DFT results

formula  symmetry  case  method  result
As2 Mn1 S4  No. 12  -  r²SCAN+rVV10  free path beyond which half of the heat is carried at 300 K by the Boltzmann equation in r2SCAN 14.8 nm; share of the heat-carrying phonons' scattering that is by four-phonon collisions at 300 K by the Boltzmann equation in r2SCAN 7.0 %
Nb1 Pt3 Ta2  No. 51  -  r2SCAN  bulk modulus 260 GPa
C2 Cs2 Pd1  No. 164  (11-20) surface  r2SCAN  surface energy 0.3 J/m2
C3 Te2 Y6  No. 164  -  rev-vdW-DF2  volume 22 Å³/atom